{"compound": "ordered Hf0.5Zr0.5O2", "space_group": "Pc", "system": "F incorporated on the O sublattice complexed with N incorporated on the O sublattice, polar orthorhombic phase, Hf and Zr in alternate (001) planes, charge +1, spin 1/2, on the O site with 1 Hf and 2 Zr at a mean 2.11 Å and the O site with 2 Hf and 1 Zr at a mean 2.11 Å, about C1 symmetry, nucleus: O with 2 Zr at 2.03 to 2.14 Å and 1 Hf at 2.14 Å, 2.82 Å from the atom with the most spin", "method": "DFT-HSE06", "remark": "this charge is never the stable one", "net p spin on the atom (in its PAW sphere) [electrons]": 0.019}
{"compound": "monoclinic HfO2", "space_group": "P21/c", "system": "Lu on Hf's site, charge +1, spin 1, about C1 symmetry, nucleus: O with 3 Hf at 2.04 to 2.17 Å, 2.72 Å from the atom with the most spin", "method": "DFT-HSE06", "remark": "a lower, rearranged state exists", "net p spin on the atom (in its PAW sphere) [electrons]": 0.066}
{"compound": "w-aluminium nitride", "system": "Ge incorporated on the Al sublattice complexed with a N self-interstitial, charge -1, spin 1/2, about Cs symmetry, nucleus: N with 3 Al at 1.87 to 1.89 Å and 1 Ge at 1.96 Å, 1.96 Å from the atom with the most spin, mean of 2 alike", "method": "DFT-HSE06", "remark": "this charge is never the stable one", "net p spin on the atom (in its PAW sphere) [electrons]": 0.078}